formula	space group	case	theory	remark	result
MgScCu2(110) surface	Fm-3m, cubic	4.5 Å slab	TM	-	vacuum work function 3.67 eV
Ba2Pt5Cu5	Pmmm, orthorhombic	neutral vacancy on the Pt sublattice (VPt) (next to 4 Cu and 4 Pt), calculated in a cell of 24 atoms	DFT (r2SCAN)	-	density of electronic states g(E) within roughly 0.4 eV on either side of the Fermi level 0.341 states/eV per atom
LaRhAsO	P4/nmm	-	MACE-MPA-0 (machine-learned potential)	-	lowest optical-branch frequency at the BZ center (negative for an imaginary mode) 58.12 cm-1
Pd5Ni(101) surface	P4/mmm, tetragonal	5.3 Å slab	DFT (r2SCAN)	-	density of electronic states g(E) within roughly 0.2 eV on either side of the Fermi level 1.149 states/eV per atom; spin polarisation near the Fermi level -65.59 %; largest single-site spin moment (m_max) 1.141 μB
Cs2CeCl6	P-3m1	(0001) surface, 6.0 Å film	DFT (r2SCAN)	-	VBM depth below vacuum 7.35 eV
TiNb(110) surface	I4/mmm, tetragonal	4.9 Å slab	hybrid DFT (HSE06)	-	density of electronic states g(E) within roughly 0.2 eV on either side of the Fermi level 1.022 states/eV per atom
Co3Pt2Ni4(110) surface	C2/m, monoclinic	9.7 Å slab	HISS	-	calculated energy gap 0.00 eV
SrMgPtGa2(100) surface	Imm2, orthorhombic	6.5 Å slab	TM	-	vacuum work function 3.48 eV
Ge2VF8	C2/m, monoclinic	neutral vacancy on the F sublattice (v_F) (next to 1 Ge and 1 V), calculated in a cell of 33 atoms	rVV10	-	mean radial displacement of the defect's first coordination shell (positive outward) 0.297 Å; greatest distance moved by any host atom 1.585 Å
ordered Ag3In0.25Al0.75	P4/mmm, tetragonal	-	AM05	doubtful	density of electronic states g(E) within roughly 0.4 eV on either side of the Fermi level 0.322 states/eV per atom
TaW2Mo3	P4/mmm, tetragonal	Ti on the Ta site (TiTa), 1 in every 4 substituted	r2SCAN-L	doubtful: it includes the strain energy of another functional's geometry	substitution energy -0.10 eV
SrLaCu2As2	P-3m1	(11-20) surface, 8.3 Å film	DFT (r2SCAN)	-	average distance from each atom to its closest neighbor 2.578 Å; vertical distance between the film's topmost and bottommost nuclei 6.389 Å; minimum interatomic distance 2.304 Å